First-principles data

[rVV10] triclinic Ga4In4SSe7 (P1), neutral V_Ga center (site 4 of 4), relative to the pure elements, supercell of 32 atoms (remark: doubtful: it relaxed to a cell whose proportions differ from the given one's by over 8%): ΔEf = 2.25 eV
[DFT-HSE06] Cd3HgSe2Te2 (Amm2), neutral O interstitial, 32-atom cell, from the pure elements: ΔEf = 0.07 eV
[r2SCAN+rVV10] monoclinic Hf3GeO8 (P2/m), neutral O_i center, relative to the pure elements, supercell of 24 atoms (remark: doubtful: it includes the strain energy of another functional's geometry): ΔEf = 1.11 eV
[DFT-PBEsol] rhombohedral Al4RhYGe2 (R-3m), neutral Rh_Ge center, relative to the pure elements, supercell of 32 atoms: ΔEf = 0.33 eV
[MACE-MPA-0 (machine-learned potential)] cubic AlPtTcTi (F-43m), neutral Ti_Al center, relative to the pure elements, supercell of 32 atoms: ΔEf = 0.28 eV
[MACE-MPA-0+D3(BJ) (machine-learned potential)] In5GaTeSe5 (P3m1), neutral Ga-on-In antisite (site 4 of 5), 36-atom cell, from the pure elements: ΔEf = -0.11 eV
[r2SCAN+SOC] trigonal NbHfVC3 (P3m1), neutral v_Hf center, relative to the pure elements, supercell of 24 atoms: ΔEf = 6.69 eV
[r2SCAN+rVV10] tetragonal MnCs3I5 (I4/mcm), neutral V_I center (next to 6 Cs), relative to the pure elements, supercell of 36 atoms (remark: doubtful: it includes the strain energy of another functional's geometry): ΔEf = 3.64 eV